Task: estimate the DFT-PBEsol result for substitutional P on the Se site in zinc-blende ZnSe (space group F-43m, no. 216) (charge state -1).
Answer: P self-force constant (same in all directions) 12.6 eV/Å²

Task: estimate the PBEsol on r2SCAN geometries result for the recoil ejection of F from the surface of monolayer of MoS2 to which 1.4 F per nm² have been added (F recoil perpendicular to and away from the surface, outermost site, 1 F–S surface bond, cell area 1.40 nm², 0 K) (remark: not checked against measurements).
Answer: frozen-geometry removal energy E_rem of neutral F 3.03 eV

Q: What does DFT-PBEsol give for a random distribution of Ta on the Zr sublattice of zirconium nitride (space group Fm-3m, no. 225) (c = 2.9/100 per lattice site, or 6% relative to Zr sites only)?
A: The typical Ta–Ta nearest-neighbor distance is 4.84 Å, the typical separation of Ta from its nearest Zr neighbour is 3.19 Å, the typical separation of Ta from its nearest N neighbour is 2.22 Å, the typical Zr–Zr nearest-neighbor distance is 3.20 Å, the typical separation of Zr from its nearest N neighbour is 2.27 Å and the typical N–N nearest-neighbor distance is 3.20 Å.

Task: estimate the r2SCAN with HSE06 band edges result for interstitial Cl in cubic La2O3 (space group Ia-3) (in the growth that favours it most, with chemical potentials relative to the elements of -1.88 eV for Cl) (remark: a lower state may be missing; the guest may have taken a host atom's site; not checked against measurements).
Answer: defect formation energy of the -1 charge state for EF at the valence band edge 4.32 eV and defect formation energy at mid-gap 1.86 eV

Task: estimate the r2SCAN+rVV10 result for an isolated Au adatom on Mo(110) under 3% biaxial tensile strain (remark: this method missed its lab check on metal adatoms).
Answer: adatom adsorption energy E_ads (gas-phase atom as zero, negative if bound) -4.192 eV

Q: What does DFT (r2SCAN) give for an extra P atom in amorphous Ta4N (relaxed from the largest voids, mean over sites) (remark: a learned potential made the glass)?
A: The atoms-in-molecules (AIM) charge on P in its relaxed site is -1.57 e, the volume enclosed by the zero-flux surfaces around P at its equilibrium site is 17.7 Å^3, the magnetic moment on P at its relaxed site is 0 μ_B and the equilibrium distance between P and the closest atom is 2.48 Å.

Q: What does r2SCAN-D4//ωB97X-D3(BJ) give for the gas-phase dissociative electron attachment e⁻ + ScH(iPr)2 → Sc(iPr)2 + H⁻ (remark: not checked against measurements)?
A: The reaction threshold energy from thermochemistry at 0 K is 2.52 eV.

Q: What does hybrid DFT (HSE06) give for interstitial H near the interface of amorphous Al2O3 on bixbyite In2O3(001) (0.4 Å into the amorphous Al2O3 from interface 2, bonded to 1 O at charge +1, bonded to 1 In at charge -1) (remark: one site in one model; one charge is only metastable; this method missed its lab check; includes rebonding)?
A: The configuration-coordinate difference ΔQ between the +1 and -1 charge states is 10.8 amu^½ Å.

Q: What does hybrid DFT (HSE06) give for a (V_N + 2F) defect near the interface of Si2N2O with the Si(001) substrate (d_int = 0.2 Å (in Si, from interface #1)) (remark: one site in one model; shallow levels aren't counted)?
A: The stable defect charge at EF − EV = 0, with EV that of Si is 2 e and the most stable charge state for a Fermi level at the Si conduction-band edge is 1 e.

Task: estimate the RPA+rSE@PBEsol//r2SCAN+rVV10 result for RuCp2 adsorbed on bare β-Si3N4(0001) (coverage 0.67 per nm², intact) (remark: not checked against measurements; partly dissociated, with a bond stretched by over 18%; the surface is metastable, as it has a lower form).
Answer: energy of adsorption, negative when adsorption is favorable -3.29 eV

Q: What does rev-vdW-DF2//r2SCAN+rVV10 give for the removal of one surface atom as HfBr4(g) on surface obtained by adsorbing 5.0 HBr per nm² on bare a-HfO2 (simulation cell with a 1.20 nm² cross-section parallel to the surface) (remark: not checked against measurements; a rebuilt layer, which a real surface needn't reach; an upper bound; one patch of a glass that a learned potential made)?
A: The energy of removal at the most favourable site found, using surface ligands where any are needed is 4.01 eV.

Q: What does DFT (r2SCAN) give for a Zn atom (bonded to 4 O; 3.31 Å from the defect) at interstitial H (charge -1; as H on metal; nearest metals Zn at 1.6 Å, Zn at 1.9 Å, Zn at 2.7 Å, Ga at 2.9 Å and Zn at 3.3 Å) in amorphous In-Ga-Zn oxide (In:Ga:Zn = 1:3:6) (remark: such values missed their lab check; a learned potential made the glass; usually not the lowest form at this charge; includes a lasting rearrangement of the glass)?
A: The ⁶⁷Zn quadrupole coupling constant (C_Q) is 41.5 MHz and the electric-field-gradient (EFG) asymmetry η is 0.58.

Q: What does DD-r2SCAN give for a defect pair of substitutional Na on the Zn site and substitutional Cu on the Zn site in B4 zinc oxide (most favourable atomic arrangement for each defect charge) (remark: not checked against measurements)?
A: The relaxation volume ΔV_rel of the -1 charge state, Fermi energy at the valence band edge is 4.2 Å^3, the relaxation volume for q = -1, EF at the CBM is 1.7 Å^3, the strain derivative of the defect formation energy, dE_f/dε, for biaxial tension in the (001) plane, q = -1, EF at the VBM is -49 meV/%, the dE_f/dε for uniaxial stress ∥ [100] (ε > 0 in tension, q = -1, EF = E_VBM, min. over orientations) is -20 meV/% and the maximum strain derivative of the defect formation energy over orientations, uniaxial tension along [100], charge state -1, Fermi level at the VBM is -10 meV/%.

Task: estimate the LAK ΔSCF on r2SCAN geometries result for an O atom (of a hydroxyl; neighbours Ga at 1.91 Å (which has 4 O), Ga at 2.03 Å (5 O); H at 1.005 Å; 1.0 Å from the defect) at interstitial H (charge -1; as a hydroxyl; nearest metals Ga at 2.5 Å, Ga at 2.5 Å, Ga at 2.6 Å, Ga at 2.6 Å and Ga at 2.9 Å) in amorphous ternary oxide containing indium and gallium in a mole ratio of 1 to 5 (remark: a learned potential made the glass; metals trap two of the electrons, and in HSE06 such forms are almost never as stable as charge +1; includes a lasting rearrangement of the glass; without the cell's charged background, about 0.2 eV higher per unit of positive charge).
Answer: O 1s chemical shift in binding energy, referenced to the average of all O sites in the defect-free film 1.30 eV

Q: What does hybrid DFT (HSE06) give for a Si dangling bond (backed by three Si) with added F near the interface of SiO2 on Si0.75Ge0.25(001) strained to Si (0.8 Å from interface 2 on the Si0.75Ge0.25 side) (remark: one site in one model; shallow levels aren't counted; a lower structure may be missing)?
A: The defect charge q stable over the whole Si0.75Ge0.25 bandgap is 0.00 e.

Q: What does LDA + Kubo-Greenwood on PBEsol geometries give for a random distribution of Co on the Al sublattice of aluminum (space group Fm-3m, no. 225) (12.0 defects per 100 lattice sites, initialized ferromagnetically, no phonons, orientationally averaged, Mott two-current model without spin mixing) (remark: spin mixing could raise it)?
A: The ρ_res is 40.9 micro-ohm cm and the residual resistivity per unit defect concentration is 3.4 μΩ cm per % of sites.

Q: What does r2SCAN-D4/SMD//B3LYP-D4 give for the aqueous reaction of OH⁻ and N(CH3)4⁺ with Si(NH2)F2-NHSiH3 (a model cluster for Si3N4) that breaks the Si–N bond (with 3 extra water molecules treated explicitly, 1 mol L⁻¹ preassembled etchant, via an associative pathway) (remark: this method missed its lab check; in ωB97M-V/SMD it lies below a neighboring minimum, so is no barrier from that side)?
A: The G(TS3, Si-N breaking + H transfer) − G(separated reactants) at 25 °C is -5.2 kJ mol⁻¹.

Task: estimate the optB88-vdW//rev-vdW-DF2 result for SiHCl2 on δ-Ni2Si(100) in the b < a < c setting, Ni-terminated, precovered with Cl (5.7 nm⁻²) (1.05 nm² of surface per periodic cell) (remark: the same calculation in rev-vdW-DF2 missed its lab check on clean surfaces; the layer rearranges into a higher form than its reference, and a lower one may exist).
Answer: ΔE_form with HCl, SiH4 and H2 gases as the energy reference -2.79 eV and change in adsorption energy relative to the clean surface (positive = weaker binding) 0.45 eV

Task: estimate the RPBE//r2SCAN+rVV10 result for the ligand transfer F* + Ga(CH3)3 → CH3* + GaF(CH3)2, which hands CH3 to a top Li atom (originally bonded to 5 F) on LiF (100) (simulation cell with a 1.18 nm² cross-section parallel to the surface) (remark: not checked against measurements).
Answer: pre-reaction adsorption energy, negative for a bound state 0.25 eV

Task: estimate the hybrid DFT (HSE06) result for (V_O + N) near the interface of β-Ga2O3(-201) with overlying amorphous Al2O3 (0.7 Å into the a-Al2O3 from interface 2) (remark: one site in one model; a metastable level; includes a wider rearrangement of the stack; an unsure charge correction; this method missed its lab check).
Answer: (+5/+4) charge transition level above the VBM of β-Ga2O3 1.95 eV

Q: What does r2SCAN-D4/SMD//B3LYP-D4 give for the formation of H2O and Cd(OH)(OTeH)(H2O)2 from H2O2 and Cd(OH)(TeH)(H2O)2 in aqueous solution (undissociated solutes at 1 mol L⁻¹ in pure water, no explicit solvent molecules) (remark: checked against only a few measurements)?
A: The free-energy change ΔG from reactants to products at 25 °C is -151.8 kJ mol⁻¹.

Task: estimate the RPBE on r2SCAN geometries result for vacancy-assisted Re migration in OsAl (space group Pm-3m, no. 221) (from Re_Os plus V_Os, ground-state pair has Re moved to the Al sublattice, rich-limit chemical potentials from the elements or vanishing vacancy formation energy, competing compounds neglected) (remark: the same calculation in r2SCAN missed its lab check; an upper bound; diffusion in real samples may be far faster).
Answer: Q with thermal equilibrium vacancies (Os-rich limit) 3.89 eV and Q with thermal equilibrium vacancies (Al-rich limit) 3.16 eV

Task: estimate the HSE06-D3(BJ)//r2SCAN+rVV10 result for the reaction SiMe3(NHSiMe3) → SiMe3* + NHSiMe3* (dissociative adsorption) on bare Si(100), with buckled dimers (p(2×2)) (1.18 nm² cell) (remark: not checked against measurements).
Answer: adsorption energy prior to reaction (negative values indicate binding) -1.35 eV and reaction energy ΔE (separated reactants → product) -2.84 eV

Task: estimate the RPBE result for oxygen diffusing along a symmetric Σ3 (111)[1-10] tilt grain boundary in BCC tungsten (remark: the same calculation in r2SCAN missed its lab check).
Answer: Em of interstitial O along [1-10] 1.31 eV and Em of interstitial O along [11-2] 1.31 eV

Task: estimate the DFT-PBEsol result for randomly placed Pd atoms on Ti sites in TiSi2 (space group Fddd) (11.9 per 100 lattice sites, or 36% of the Ti sites).
Answer: r.m.s. atomic displacement √⟨u²⟩ relative to the lattice sites 0.16 Å and largest principal strain against the perfect crystal at equal volume, in any cell, uncertain by up to 2 points 2.3 %

Task: estimate the hybrid DFT (HSE06) result for Mo in an interstitial position in alpha-aluminum oxide (total spin moment of 3 μB in the +3 charge state and 2 μB in the +2 charge state) (remark: the same atoms are lower as another defect; such values missed their lab check).
Answer: 0 K emission peak width (FWHM) for capture of a CBM electron by the +3 charge state 0.75 eV and photoluminescence linewidth at 0 K for recombination of a valence-band hole with the defect in charge state +2 0.73 eV

Task: estimate the CCSD(T)//ωB97X-D3(BJ) result for the gas-phase dissociation Si(OH)(OEt)2 → Si(OH)(OEt) + OEt (remark: not checked against measurements; a structure keeps a stray imaginary mode).
Answer: bond cleavage energy at 0 K 2.84 eV

Task: estimate the HISS result for a missing Zn atom in sphalerite (zinc sulphide) (total spin moment of 1 μB in the -1 charge state and 0 μB in the -2 charge state) (remark: one charge is never the lowest (negative U); from an extrapolated curve; such barriers missed their lab check, and real ones can be far lower).
Answer: classical hole capture barrier at charge -2 from the configuration coordinate diagram 0.43 eV

Task: estimate the r2SCAN + transition-state theory result for H_i defect in amorphous In-Ga-Zn oxide, cation ratio In:Ga:Zn = 3:1:1 (168-atom model no. 8) (remark: a learned potential made the glass; the activation energy is too high, to judge by measurements).
Answer: log10 of the defect diffusion coefficient in cm²/s for charge state +1 at 100 °C -19.7, log10 of the defect diffusion coefficient in cm²/s for charge state +1 at 200 °C -15.6 and log10 of the defect diffusion coefficient in cm²/s for charge state +1 at 300 °C -12.9

Q: What does harmonic transition-state theory on optB88-vdW//rev-vdW-DF2 give for the reaction Pt(CH3)3(Cp)* → Pt(CH3)3* + (Cp)* on Pt(111) (remark: the same calculation in rev-vdW-DF2 missed its lab check on barriers; only an estimate, as no saddle converged)?
A: The log10 of the forward rate constant in s⁻¹ at 200 °C is 7.0, the log10 of the forward rate constant in s⁻¹ at 300 °C is 8.1, the log10 of the forward rate constant in s⁻¹ at 400 °C is 8.8, the log10 of the reverse rate coefficient in s⁻¹ per surface site at 300 °C, for unit coverages of the reacting species is -12.0 and the log10 of the reaction probability per gas-surface collision at 300 °C is 0.0.

Task: estimate the PBEsol ΔSCF on r2SCAN+rVV10 geometries result for a C atom (in C7H11NTi; bonded to H, 2 C and Ti; one of 5 alike) of the adsorbed product of the step O-H* + O-Ti(C5H5)(NMe2)2* → (O)2Ti(C5H5)(NMe2)* + HNMe2 (earlier: TiCp(NMe2)3 binds at O-H and loses NMe2 as HNMe2) on hydroxylated anatase TiO2(001), with 4.7 terminal OH per nm² (coverage 0.78 per nm²) (remark: its lab check passed, but had no case like this; the real surface's full reconstruction is left out; the product may have lower forms).
Answer: C 1s binding energy (referenced to the vacuum level of the adsorbate-free surface, calibrated to one measured line) 289.80 eV

Task: estimate the r2SCAN + T-matrix and Boltzmann transport result for substitutional Ba on the In site in bixbyite indium(III) oxide (indium site of S6 point symmetry, charge q = -1, scattering from mobile carriers omitted) (remark: this method missed its lab check on dopants that give free carriers; the defect's scattering is probably a little low).
Answer: phonon thermal conductivity at 300 K and a defect density of 1 × 10¹⁷ cm⁻³ 13.4 W/m·K, lattice thermal conductivity κL (300 K, 1e18 defects/cm³) 13.4 W/m·K, 300 K lattice thermal conductivity at a defect density of 1E19 cm-3 12.8 W/m·K, kph (300 K, defect conc. 1e20 cm⁻³) 10.0 W/m·K and lattice thermal conductivity κL (300 K, 1e21 defects/cm³) 5.45 W/m·K